First-principles data

[DFT (r2SCAN)] Zr₂V₃Pt [P6₃/mmc]: minimum V–V interatomic distance = 2.48 Å, shortest V–Pt bond length = 2.67 Å, shortest Zr–Pt bond length = 3.01 Å
[DFT (r2SCAN)] Ta₄Co₄Ir₅ [I4/m]: minimum Co–Co interatomic distance = 2.41 Å, shortest Ta–Co bond length = 2.58 Å, shortest Ta–Ir bond length = 2.63 Å
[DFT (r2SCAN)] SrPt₂Al₄ [Pnma]: shortest Pt–Al bond length = 2.53 Å, shortest Sr–Al bond length = 3.09 Å
[DFT (r2SCAN)] K₃ThF₇ [Cm]: shortest Th–F bond length = 2.28 Å, shortest K–F bond length = 2.61 Å
[DFT (r2SCAN)] K₂PbRh₂O₆ [C2/m]: shortest Rh–O bond length = 2.06 Å, shortest Pb–O bond length = 2.23 Å, shortest K–O bond length = 2.62 Å
[DFT (r2SCAN)] HfZrP₂ [P6₃mc]: shortest Hf–P bond length = 2.56 Å, shortest Zr–P bond length = 2.59 Å
[DFT (r2SCAN)] PdCu₈ [I4/mmm]: minimum Cu–Cu interatomic distance = 2.50 Å, shortest Pd–Cu bond length = 2.59 Å
[r²SCAN+rVV10] Sr₂SnTe₂S₂ [P2₁/m]: shortest Sn–S bond length = 2.43 Å, shortest Sn–Te bond length = 2.68 Å, shortest Sr–S bond length = 3.05 Å
[r²SCAN+rVV10] Hg₃TeS₂F₆ [P-3m1]: shortest Te–F bond length = 2.07 Å, shortest Hg–S bond length = 2.37 Å
[DFT (r2SCAN)] Ti2NiRh2 [Cmc21]: shortest Ti–Rh bond length = 2.50 Å, shortest Ti–Ni bond length = 2.54 Å
[DFT (r2SCAN)] Ho5Ni2Sb [I4/mcm]: minimum Ni–Ni interatomic distance = 2.81 Å, shortest Ho–Ni bond length = 2.82 Å, shortest Ho–Sb bond length = 3.23 Å
[r²SCAN+rVV10] KMgRuCl6 [P312]: shortest Ru–Cl bond length = 2.37 Å, shortest Mg–Cl bond length = 2.49 Å, shortest K–Cl bond length = 3.08 Å